Calculated properties

formula	symmetry	case	functional	remark	result
(111) surface of silicon with every outermost atom terminated by a single hydrogen atom	-	etch step (*Si)Ge(OH)3 + H(g) → *Si• + GeH(OH)3(g) (H• breaking the last Ge-Si back bond, from the Ge side), simulation box with 1.15 nm² in-plane area	HSE06-D3(BJ)//r²SCAN+rVV10 with a ωB97M-V cluster correction	not checked against measurements	reaction energy (from the separated reactants to the separated products) -0.59 eV; reaction energy (from the separated reactants to the adsorbed products, before desorption) -0.94 eV; desorption energy of the gaseous product 0.35 eV
V at the coincidence interface of Mo(001) with TiN(001)	-	substituting for Mo 1.8 Å from the interface plane, one solute atom per 0.79 nm², matched at 8:9 surface cells, rotated by 45°, TiN strained by -0.7% and -0.7%	DFT (r2SCAN)	not checked against measurements; an idealized interface, with no sites tried inside the TiN	segregation energy from a substitutional site in bulk Mo (negative if bound) -0.06 eV
amorphous indium zinc oxide with an atomic In:Zn ratio of 1:5	-	O atom (bonded to 4 Zn; 3.07 Å from the defect) at interstitial H (charge +1; as a hydroxyl; nearest metals Zn at 2.4 Å, Zn at 2.6 Å, Zn at 2.6 Å, Zn at 2.8 Å and Zn at 2.9 Å)	HSE06 on r²SCAN geometries	such values missed their lab check; a learned potential made the glass; includes a lasting rearrangement of the glass	quadrupole coupling C_Q of ¹⁷O -1.67 MHz
bare Ta(110) substrate	-	ordered monolayer of the phosphonic acid C12H24F3O3P (R-PO(OH)2 → RPO3H* + ½ H2, R = 12,12,12-trifluorododecyl)	BEEF-vdW on rev-vdW-DF2 geometries	this kind of calculation missed its lab check	packing density with the lowest energy per molecule (out of 3.26, 3.72 and 4.35) 3.26 molecules/nm²
MoCl5 on CO/Mo(321) at a precoverage of 7.2 CO/nm²	-	slab area 1.11 × 10⁻¹⁴ cm² per cell	optB88-vdW//rev-vdW-DF2	the same calculation in rev-vdW-DF2 missed its lab check on clean surfaces; the layer rearranges into a higher form than its reference, and a lower one may exist; it may split as it lands	adsorption energy (negative if bound) -4.44 eV
zinc-blende CdTe	F-43m	vacancy of Te next to a vacancy of Te, in its lowest form at each charge	hybrid DFT (HSE06)	the pair may not be bound; not checked against measurements	relaxation volume (charge +4, Fermi level at the valence band top) 87.0 Å³; relaxation volume (charge +4, Fermi level at the conduction band bottom) 142.1 Å³; slope of the formation energy with tensile biaxial strain in the (001) plane (charge +4, Fermi level at the valence band top, minimum over orientations) -155 meV/%; slope of the formation energy with tensile biaxial strain in the (001) plane (charge +4, Fermi level at the valence band top, maximum over orientations) -143 meV/%; slope of the formation energy with tensile strain under uniaxial stress along [110] (charge +4, Fermi level at the valence band top, minimum over orientations) -77 meV/%; slope of the formation energy with tensile strain under uniaxial stress along [110] (charge +4, Fermi level at the valence band top, maximum over orientations) -67 meV/%
a bilayer of H-WSeTe (Se-W-Te from the bottom) on H-WSeTe (Te-W-Se from the bottom) in AbA AcA stacking	-	sites lettered from the bottom, anions in capitals	rev-vdW-DF2	not checked against measurements; sensitive to the choice of valence shells	energy relative to AbA BaB stacking 80.98 meV per unit cell; interlayer spacing between the facing atomic planes 3.740 Å
elementary step SiH2I2* → SiH2I* + I* on the Si termination of TaSi2(10-12) at 7.9 nm⁻² Br precoverage	-	slab area 1.53 × 10⁻¹⁴ cm² per cell	optB88-vdW//rev-vdW-DF2	the same calculation in rev-vdW-DF2 missed its lab check on clean surfaces' barriers; the layer has a lower arrangement that the search missed; the surface itself rearranges; the layer rearranges into a higher form than its reference, and a lower one may exist; may include a further rebuilding of the surface; only an estimate, as no saddle converged	energy of the transition state relative to the gas-phase reactant 2.06 eV
oxidative addition Ir(CH2CHCH2)(CO)2(g) + CH3OH(g) → IrH(CH2CHCH2)(CH3O)(CO)2(g)	-	-	PBE0-D3(BJ)//ωB97X-D3(BJ)	the same calculation in ωB97M-V missed its lab check on activation energies	activation enthalpy at 298 K (from separated reactants, singlet path) 130.6 kJ/mol
(-111) surface of monoclinic HfO2, hydroxylated with 2.3 terminal and 2.3 bridging OH plus 2.3 H2O per nm²	-	reaction O-H* + BCl3 → O-BCl2* + HCl (first ligand exchange), simulation box cross-sectional area: 1.31 nm2	r²SCAN+rVV10	other bonds change too	zero-point correction to the activation barrier (from the adsorbed state) -0.06 eV; zero-point correction to the transition-state energy (relative to the separated reactants) -0.04 eV; zero-point correction to the reaction energy (from the separated reactants to the separated products) -0.09 eV
α-quartz SiO2	No. 154	nearest-neighbor Cu(i)–Sn(Si) pair, lowest formation energy configuration for each q	hybrid DFT (HSE06)	not checked against measurements	relaxation volume (charge +1, Fermi level at the valence band top) 23.1 Å³; relaxation volume (charge +1, Fermi level at the conduction band bottom) 39.9 Å³; slope of the formation energy with tensile biaxial strain in the (001) plane (charge +1, Fermi level at the valence band top) -101 meV/%; slope of the formation energy with tensile strain under uniaxial stress along [100] (charge +1, Fermi level at the valence band top, minimum over orientations) -85 meV/%; slope of the formation energy with tensile strain under uniaxial stress along [100] (charge +1, Fermi level at the valence band top, maximum over orientations) -4 meV/%
α-Al2O3	-	Os(Al) center, charge +2, spin 3/2, about C3 symmetry, nucleus: O with 3 Al at 1.92 to 2.11 Å and 1 Os at 1.96 Å, 1.96 Å from the atom with the most spin, mean of 3 alike	r²SCAN on HSE06 geometries	the sign means little, as η is near 1	quadrupole coupling eQVzz/h of ¹⁷O -3.25 MHz
adsorbate-free Pt(111)	-	reaction NMe2* + H* → HNMe2 (ligand's removal by adsorbed hydrogen; following HNMe2 → NMe2* + H*), slab model with a 1.07 nm² lateral cell	r²SCAN+rVV10	its electronic state is in doubt	H-N distance at the transition state (a bond that the reaction forms) 1.86 Å; H-Pt distance at the transition state (a bond that the reaction breaks, shortest of 3) 1.59 Å; H-Pt distance at the transition state (a bond that the reaction breaks, longest of 3) 3.54 Å; N-Pt distance at the transition state (a bond that the reaction breaks, shorter of two) 2.02 Å; N-Pt distance at the transition state (a bond that the reaction breaks, longer of two) 3.71 Å; lower bound on the transition state's imaginary frequency 450 cm-1
amorphous In-Ga-Zn oxide (In:Ga:Zn = 2:1:3)	-	In atom (bonded to 6 O; 3.94 Å from the defect) at an O vacancy holding one H (charge -1; as H on metal; the missing O was bonded to 1 Ga and 3 Zn; nearest metals Ga at 1.8 Å, Zn at 1.9 Å, Zn at 2.5 Å, Zn at 2.9 Å and Zn at 3.3 Å)	LAK on r²SCAN geometries	such values missed their lab check, which had only other elements; a learned potential made the glass; it may ionize in a larger cell; metals trap two of the electrons, and in HSE06 such forms are almost never as stable as charge +1	quadrupole coupling C_Q of ¹¹⁵In -350 MHz
cation-codoped polar orthorhombic ZrO2 containing Ga (3.12% of cation sites) and V (3.12% of cation sites)	-	stress-free, Zr30GaVO64 SQS supercell, one configuration	r²SCAN+rVV10	not checked against measurements	lattice constant a 5.288 Å; lattice constant b 5.047 Å; lattice constant c 5.073 Å
reaction N2H4* → 2 NH2* on Ru(10-15) precovered with 1.2 chd per nm²	-	1.69 nm² cell, chd: 1,3-cyclohexadiene	rev-vdW-DF2	this method missed its lab check on clean surfaces' barriers	activation barrier from the adsorbed reactant 0.22 eV; reverse activation barrier from the separately adsorbed products 2.72 eV
adsorbate-free GaN(10-10)	-	ordered monolayer of the carboxylic acid C9H18O2 (R-COOH → RCOO* + H*, R = octyl, H* on a surface anion), surface density 4.06 molecules per nm², 2 in each cell	r²SCAN+rVV10 on rev-vdW-DF2 geometries	not checked against measurements	reaction energy per molecule (from the uncoated surface and the gas, negative if favourable) -3.90 eV
ClF3 adsorbed on bare wurtzite ZnO(10-10)	-	coverage 0.75 per nm², reacted: split into F2Cl (on O and Zn) and F (on Zn), 1 Cl-F bond opened	ωB97M-V//r²SCAN+rVV10	not checked against measurements; other products may be lower	reactive adsorption energy from the gas (negative if exothermic) -3.08 eV
amorphous In-Ga-Zn oxide (In:Ga:Zn = 3:2:1)	-	O atom (of those within 4 Å) whose 1s level changes most at an O vacancy (charge 0)	LAK with a full core hole on r²SCAN geometries	such values missed their lab check; a learned potential made the glass; some sites may ionize in a larger cell; some sites aren't minima in HSE06; some sites include a lasting rearrangement of the glass	scatter (1σ) of the shift of the centroid of the O K-edge absorption (over 32 sites) 0.23 eV; shift of the centroid of the O K-edge absorption (relative to the same atom without the defect, mean over the 7 sites where it's bonded to 2 In and 1 Ga) 0.04 eV; shift of the centroid of the O K-edge absorption (relative to the same atom without the defect, mean over the 3 sites where it's bonded to 3 In) -0.06 eV; shift of the centroid of the O K-edge absorption (relative to the same atom without the defect, mean over the 7 sites where it's bonded to 1 In, 1 Ga and 1 Zn) -0.01 eV
interstitial C at the coincidence interface of C54 TiSi2(001) with N-terminated wurtzite AlN(000-1)	-	ground-state site, one solute per 0.79 nm², 4:9 surface-cell ratio, relative rotation 0.1°, AlN under 2.5% and 1.9% strain, lattice constants a < b < c	DFT (r2SCAN)	an idealized interface, with no sites tried inside the AlN	shortest C-Si distance from the solute 1.96 Å; shortest C-Ti distance from the solute 2.59 Å; Bader charge of the C solute -2.55 e; Voronoi volume of the C solute 11.3 Å³
β-Si3N4(0001) with 6.0 F and 6.0 NH per nm²	-	surface F atom (bonded to Si, and to Al of the adsorbate; level with the adsorbate-free surface's top heavy atom) beside intact adsorbed AlMe2Cl, at a coverage of 0.67/nm²	HSE06 ΔSCF on r²SCAN+rVV10 geometries	its lab check passed, but had no case like this	core-level F 1s binding energy (from the vacuum level of the adsorbate-free surface, calibrated to one measured line) 692.90 eV
B adsorbed on Ni/Si-terminated NiSi(010)	-	axes b < a < c, 1.7 B atoms/nm², most stable site	BEEF-vdW on rescaled rev-vdW-DF2 geometries	the same calculation in rev-vdW-DF2 missed its lab check on pure metals	adsorption energy (B taken from gaseous BH3 minus 3/2 H2, negative if exothermic) -0.28 eV
rutile (TiO2)	-	Os(Ti) center, charge +2, spin 1, about C2h symmetry, nucleus: Ti with 6 O at 1.90 to 2.10 Å, 3.65 Å from the atom with the most spin, mean of 2 alike	PBEsol on HSE06 geometries	-	net spin on the atom (in its Voronoi cell) 0.017 electrons
Pca2₁ HfO2 with 6.25% Y on cation sites, compensated by vacancies on 1.56% of O sites	-	(111) layer under equibiaxial strain of +2%, one Hf30Y2O63 special quasi-random cell, domain-wall-free switching with interchange of spacer and polar sublayers	DFT (PBEsol)	not checked against measurements; another path to the same state is lower	switching barrier 71.1 meV per formula unit